Relaxed structures from a DFT study of acetylacetone (enol) adsorbed on bare Au(111)

They can include metastable forms and reference structures, such as a clean host or a free molecule. Learned potentials proposed many of the starting structures, and made any amorphous part.

A slab (Au64C5H8O2), relaxed in r2SCAN+rVV10 with the first 32 atoms held:
79
Lattice="11.5975 0 0 -5.7987 10.0437 0 0 0 28" pbc="T T F"
Au 0 1.674 5
Au 2.899 1.674 5
Au 5.799 1.674 5
Au 8.698 1.674 5
Au -1.45 4.185 5
Au 1.45 4.185 5
Au 4.349 4.185 5
Au 7.248 4.185 5
Au -2.899 6.696 5
Au 0 6.696 5
Au 2.899 6.696 5
Au 5.799 6.696 5
Au -4.349 9.207 5
Au -1.45 9.207 5
Au 1.45 9.207 5
Au 4.349 9.207 5
Au 1.45 0.837 7.367
Au 4.349 0.837 7.367
Au 7.248 0.837 7.367
Au 10.148 0.837 7.367
Au 0 3.348 7.367
Au 2.899 3.348 7.367
Au 5.799 3.348 7.367
Au 8.698 3.348 7.367
Au -1.45 5.859 7.367
Au 1.45 5.859 7.367
Au 4.349 5.859 7.367
Au 7.248 5.859 7.367
Au -2.899 8.37 7.367
Au 0 8.37 7.367
Au 2.899 8.37 7.367
Au 5.799 8.37 7.367
Au 2.846 0.032 9.71
Au 5.746 0.029 9.716
Au 8.64 0.03 9.716
Au 11.534 0.035 9.71
Au 1.391 2.544 9.718
Au 4.294 2.54 9.71
Au 7.193 2.54 9.716
Au 10.089 2.544 9.717
Au -0.058 5.055 9.718
Au 2.837 5.058 9.712
Au 5.743 5.06 9.727
Au 8.644 5.055 9.722
Au -1.507 7.564 9.722
Au 1.393 7.566 9.717
Au 4.293 7.564 9.725
Au 7.187 7.557 9.73
Au -0.085 1.724 12.108
Au 2.815 1.721 12.1
Au 5.716 1.716 12.1
Au 8.618 1.715 12.108
Au -1.526 4.227 12.109
Au 1.363 4.231 12.109
Au 4.254 4.225 12.069
Au 7.175 4.218 12.088
Au -2.969 6.739 12.105
Au -0.078 6.742 12.109
Au 2.806 6.742 12.111
Au 5.696 6.749 12.131
Au -4.434 9.265 12.063
Au -1.53 9.256 12.102
Au 1.367 9.252 12.11
Au 4.26 9.259 12.109
H 4.757 3.625 14.74
H -3.601 9.357 14.937
H 7.793 5.388 15.049
O -3.357 6.834 15.031
H -5.392 9.354 14.998
O 7.077 4.652 15.14
C 5.912 6.684 15.223
C 7.139 7.419 15.186
C 5.942 5.304 15.258
H 4.97 7.2 15.347
H 3.825 5.017 15.356
C -4.481 8.902 15.393
C 4.748 4.45 15.459
H 4.79 4.003 16.457
H -4.448 9.101 16.469

A slab (Au64C5H8O2), relaxed in r2SCAN+rVV10 with the first 32 atoms held:
79
Lattice="11.5975 0 0 -5.7987 10.0437 0 0 0 28" pbc="T T F"
Au 0 1.674 5
Au 2.899 1.674 5
Au 5.799 1.674 5
Au 8.698 1.674 5
Au -1.45 4.185 5
Au 1.45 4.185 5
Au 4.349 4.185 5
Au 7.248 4.185 5
Au -2.899 6.696 5
Au 0 6.696 5
Au 2.899 6.696 5
Au 5.799 6.696 5
Au -4.349 9.207 5
Au -1.45 9.207 5
Au 1.45 9.207 5
Au 4.349 9.207 5
Au 1.45 0.837 7.367
Au 4.349 0.837 7.367
Au 7.248 0.837 7.367
Au 10.148 0.837 7.367
Au 0 3.348 7.367
Au 2.899 3.348 7.367
Au 5.799 3.348 7.367
Au 8.698 3.348 7.367
Au -1.45 5.859 7.367
Au 1.45 5.859 7.367
Au 4.349 5.859 7.367
Au 7.248 5.859 7.367
Au -2.899 8.37 7.367
Au 0 8.37 7.367
Au 2.899 8.37 7.367
Au 5.799 8.37 7.367
Au 2.84 0.031 9.716
Au 5.739 0.034 9.719
Au 8.639 0.029 9.717
Au 11.538 0.032 9.716
Au 1.39 2.541 9.717
Au 4.29 2.541 9.719
Au 7.188 2.539 9.719
Au 10.09 2.539 9.72
Au 2.841 5.05 9.713
Au 8.64 5.048 9.716
Au -0.062 5.058 9.736
Au 5.739 5.053 9.714
Au -1.503 7.567 9.719
Au 1.384 7.564 9.723
Au 4.292 7.567 9.71
Au 7.184 7.569 9.707
Au -0.084 1.712 12.106
Au 2.815 1.717 12.108
Au 5.71 1.719 12.111
Au 8.606 1.71 12.105
Au -1.545 4.21 12.098
Au 1.37 4.221 12.093
Au 4.265 4.228 12.107
Au 7.154 4.226 12.099
Au -2.997 6.749 12.062
Au 2.821 6.742 12.074
Au 5.712 6.74 12.104
Au -0.096 6.756 12.129
Au -4.438 9.254 12.107
Au -1.54 9.262 12.109
Au 1.363 9.255 12.108
Au 4.265 9.251 12.106
H 2.853 6.428 14.706
H 7.941 5.633 14.889
H 0.081 4.264 15.042
O -1.432 4.416 15.008
H -2.957 7.278 15.015
O 1.033 4.638 15.144
C -1.543 5.656 15.178
C -0.388 6.5 15.235
C 0.871 5.936 15.268
C -2.903 6.25 15.378
H -0.499 7.567 15.365
H 1.945 7.779 15.433
C 2.121 6.706 15.473
H 2.556 6.439 16.439
H -3.118 6.263 16.452

A slab (Au64C5H8O2), relaxed in r2SCAN+rVV10 with the first 32 atoms held:
79
Lattice="11.5975 0 0 -5.7987 10.0437 0 0 0 28" pbc="T T F"
Au 0 1.674 5
Au 2.899 1.674 5
Au 5.799 1.674 5
Au 8.698 1.674 5
Au -1.45 4.185 5
Au 1.45 4.185 5
Au 4.349 4.185 5
Au 7.248 4.185 5
Au -2.899 6.696 5
Au 0 6.696 5
Au 2.899 6.696 5
Au 5.799 6.696 5
Au -4.349 9.207 5
Au -1.45 9.207 5
Au 1.45 9.207 5
Au 4.349 9.207 5
Au 1.45 0.837 7.367
Au 4.349 0.837 7.367
Au 7.248 0.837 7.367
Au 10.148 0.837 7.367
Au 0 3.348 7.367
Au 2.899 3.348 7.367
Au 5.799 3.348 7.367
Au 8.698 3.348 7.367
Au -1.45 5.859 7.367
Au 1.45 5.859 7.367
Au 4.349 5.859 7.367
Au 7.248 5.859 7.367
Au -2.899 8.37 7.367
Au 0 8.37 7.367
Au 2.899 8.37 7.367
Au 5.799 8.37 7.367
Au 2.835 0.036 9.71
Au 5.746 0.033 9.71
Au 8.646 0.03 9.716
Au 11.539 0.031 9.716
Au 1.391 2.545 9.717
Au 4.291 2.545 9.718
Au 7.194 2.541 9.71
Au 10.092 2.542 9.716
Au -0.054 5.056 9.722
Au 2.842 5.056 9.718
Au 5.736 5.059 9.712
Au 8.643 5.062 9.727
Au -1.51 7.558 9.73
Au 1.393 7.565 9.721
Au 4.293 7.567 9.716
Au 7.193 7.565 9.725
Au -0.08 1.718 12.108
Au 2.814 1.726 12.108
Au 5.715 1.723 12.1
Au 8.616 1.718 12.101
Au -1.525 4.222 12.09
Au 1.373 4.229 12.109
Au 4.263 4.232 12.109
Au 7.154 4.227 12.069
Au -0.068 6.74 12.103
Au 2.823 6.743 12.109
Au 5.706 6.745 12.111
Au -3.001 6.754 12.131
Au -4.438 9.262 12.109
Au -1.534 9.267 12.061
Au 1.371 9.257 12.1
Au 4.266 9.255 12.11
H 7.565 3.76 14.736
H -0.57 9.36 14.934
H -0.929 5.401 15.05
O -0.425 6.829 15.028
H -2.36 9.428 14.996
O -1.673 4.694 15.143
C -2.758 6.77 15.216
C -1.503 7.457 15.182
C -2.782 5.39 15.254
H -3.68 7.324 15.336
H 6.688 5.186 15.352
C -1.467 8.939 15.389
C 7.588 4.584 15.456
H 7.613 4.135 16.453
H -1.425 9.136 16.466

A slab (Au64C5H8O2), relaxed in r2SCAN+rVV10 with the first 32 atoms held:
79
Lattice="11.5975 0 0 -5.7987 10.0437 0 0 0 28" pbc="T T F"
Au 0 1.674 5
Au 2.899 1.674 5
Au 5.799 1.674 5
Au 8.698 1.674 5
Au -1.45 4.185 5
Au 1.45 4.185 5
Au 4.349 4.185 5
Au 7.248 4.185 5
Au -2.899 6.696 5
Au 0 6.696 5
Au 2.899 6.696 5
Au 5.799 6.696 5
Au -4.349 9.207 5
Au -1.45 9.207 5
Au 1.45 9.207 5
Au 4.349 9.207 5
Au 1.45 0.837 7.367
Au 4.349 0.837 7.367
Au 7.248 0.837 7.367
Au 10.148 0.837 7.367
Au 0 3.348 7.367
Au 2.899 3.348 7.367
Au 5.799 3.348 7.367
Au 8.698 3.348 7.367
Au -1.45 5.859 7.367
Au 1.45 5.859 7.367
Au 4.349 5.859 7.367
Au 7.248 5.859 7.367
Au -2.899 8.37 7.367
Au 0 8.37 7.367
Au 2.899 8.37 7.367
Au 5.799 8.37 7.367
Au 2.843 0.034 9.714
Au 5.745 0.037 9.719
Au 8.644 0.035 9.717
Au 11.54 0.03 9.71
Au 1.397 2.546 9.713
Au 4.295 2.546 9.719
Au 7.19 2.544 9.719
Au 10.088 2.551 9.722
Au 8.644 5.049 9.721
Au -0.062 5.055 9.737
Au 2.845 5.057 9.716
Au 5.744 5.056 9.716
Au -1.5 7.568 9.717
Au 1.396 7.567 9.72
Au 4.292 7.566 9.716
Au 7.187 7.568 9.707
Au -0.078 1.714 12.07
Au 2.822 1.721 12.106
Au 5.717 1.726 12.112
Au 8.614 1.721 12.109
Au -1.546 4.232 12.132
Au 1.383 4.233 12.09
Au 4.272 4.234 12.108
Au 7.158 4.233 12.109
Au 2.826 6.747 12.105
Au 5.715 6.746 12.107
Au -2.991 6.752 12.064
Au -0.069 6.762 12.101
Au -4.429 9.256 12.104
Au -1.531 9.264 12.101
Au 1.372 9.264 12.105
Au 4.269 9.255 12.106
H 0.392 1.778 14.725
H -2.389 7.739 14.93
H 0.73 5.275 15.042
H -3.424 6.277 14.986
O -0.193 6.477 15.02
O 0.916 4.266 15.137
C -1.416 4.491 15.228
C -1.307 5.918 15.182
C -0.272 3.718 15.26
H 10.331 1.828 15.382
H 9.216 4.022 15.356
C -2.529 6.758 15.385
C -0.266 2.25 15.462
H 0.149 2.024 16.449
H -2.676 6.899 16.461

A slab (Au64C5H8O2), relaxed in rev-vdW-DF2 with the first 32 atoms held:
79
Lattice="11.688 0 0 -5.844 10.1221 0 0 0 28.2184" pbc="T T F"
Au 0 1.687 5.039
Au 2.922 1.687 5.039
Au 5.844 1.687 5.039
Au 8.766 1.687 5.039
Au -1.461 4.218 5.039
Au 1.461 4.218 5.039
Au 4.383 4.218 5.039
Au 7.305 4.218 5.039
Au -2.922 6.748 5.039
Au 0 6.748 5.039
Au 2.922 6.748 5.039
Au 5.844 6.748 5.039
Au -4.383 9.279 5.039
Au -1.461 9.279 5.039
Au 1.461 9.279 5.039
Au 4.383 9.279 5.039
Au 1.461 0.844 7.425
Au 4.383 0.844 7.425
Au 7.304 0.844 7.425
Au 10.227 0.844 7.425
Au 0 3.374 7.425
Au 2.922 3.374 7.425
Au 5.844 3.374 7.425
Au 8.766 3.374 7.425
Au -1.461 5.905 7.425
Au 1.461 5.905 7.425
Au 4.383 5.905 7.425
Au 7.304 5.905 7.425
Au -2.922 8.435 7.425
Au 0 8.435 7.425
Au 2.922 8.435 7.425
Au 5.844 8.435 7.425
Au 2.867 0.032 9.791
Au 5.791 0.035 9.795
Au 8.713 0.034 9.793
Au 11.632 0.029 9.786
Au 1.41 2.564 9.788
Au 4.33 2.563 9.795
Au 7.248 2.563 9.795
Au 10.169 2.569 9.798
Au -0.06 5.092 9.809
Au 2.868 5.095 9.793
Au 5.79 5.094 9.793
Au 8.713 5.088 9.796
Au -1.511 7.625 9.792
Au 1.409 7.625 9.795
Au 4.327 7.623 9.792
Au 7.246 7.624 9.785
Au -0.073 1.726 12.164
Au 2.847 1.731 12.198
Au 5.765 1.734 12.204
Au 8.686 1.733 12.2
Au -1.552 4.265 12.228
Au 1.392 4.261 12.186
Au 4.307 4.263 12.2
Au 7.219 4.263 12.201
Au -3.009 6.798 12.164
Au -0.067 6.805 12.192
Au 2.85 6.795 12.198
Au 5.764 6.795 12.2
Au -4.46 9.324 12.196
Au -1.539 9.329 12.193
Au 1.386 9.331 12.198
Au 4.305 9.323 12.197
H 0.088 1.731 14.835
H -2.162 7.898 15.142
H -3.31 6.508 15.183
H 0.775 5.218 15.28
O -0.056 6.475 15.264
O 0.894 4.182 15.367
C -1.217 5.992 15.412
C -0.336 3.716 15.482
C -1.425 4.574 15.454
H 9.258 4.171 15.573
C -2.381 6.924 15.598
H 10.205 1.907 15.682
C -0.44 2.243 15.66
H 0.065 1.947 16.593
H -2.537 7.08 16.679

A slab (Au64C5H8O2), relaxed in vdW-DF2 with the first 32 atoms held:
79
Lattice="12.3119 0 0 -6.1559 10.6624 0 0 0 29.7248" pbc="T T F"
Au 0 1.777 5.308
Au 3.078 1.777 5.308
Au 6.156 1.777 5.308
Au 9.234 1.777 5.308
Au -1.539 4.443 5.308
Au 1.539 4.443 5.308
Au 4.617 4.443 5.308
Au 7.694 4.443 5.308
Au -3.078 7.109 5.308
Au 0 7.109 5.308
Au 3.078 7.109 5.308
Au 6.156 7.109 5.308
Au -4.617 9.774 5.308
Au -1.539 9.774 5.308
Au 1.539 9.774 5.308
Au 4.617 9.774 5.308
Au 1.539 0.889 7.821
Au 4.617 0.889 7.821
Au 7.694 0.889 7.821
Au 10.773 0.889 7.821
Au 0 3.554 7.821
Au 3.078 3.554 7.821
Au 6.156 3.554 7.821
Au 9.234 3.554 7.821
Au -1.539 6.22 7.821
Au 1.539 6.22 7.821
Au 4.617 6.22 7.821
Au 7.694 6.22 7.821
Au -3.078 8.886 7.821
Au 0 8.886 7.821
Au 3.078 8.886 7.821
Au 6.156 8.886 7.821
Au 3.019 0.034 10.308
Au 6.098 0.04 10.315
Au 9.176 0.038 10.315
Au 12.251 0.028 10.306
Au 1.485 2.697 10.305
Au 4.56 2.7 10.314
Au 7.631 2.699 10.316
Au 10.709 2.7 10.312
Au -0.065 5.366 10.325
Au 3.024 5.367 10.31
Au 6.096 5.365 10.313
Au 9.169 5.36 10.306
Au -1.595 8.036 10.311
Au 1.487 8.036 10.314
Au 4.558 8.032 10.312
Au 7.625 8.034 10.302
Au -0.086 1.816 12.829
Au 1.462 4.488 12.83
Au -3.191 7.163 12.819
Au -0.073 7.184 12.837
Au 2.992 1.823 12.873
Au 6.062 1.832 12.88
Au 9.141 1.832 12.874
Au -1.654 4.497 12.862
Au 4.53 4.49 12.876
Au 7.59 4.493 12.879
Au 3 7.161 12.865
Au 6.057 7.161 12.879
Au -4.706 9.824 12.875
Au -1.634 9.832 12.865
Au 1.452 9.843 12.867
Au 4.526 9.825 12.873
H -0.016 2.098 15.668
H -3.178 6.986 15.799
H 0.936 5.516 15.999
O -0.035 6.906 15.992
O 0.988 4.517 16.11
H -2.1 8.333 16.248
C -1.156 6.401 16.279
C -0.265 4.097 16.371
C -1.326 4.972 16.444
C -2.366 7.3 16.463
C -0.373 2.615 16.566
H -2.309 4.58 16.666
H 10.912 2.313 16.763
H 0.267 2.301 17.395
H -2.739 7.222 17.488
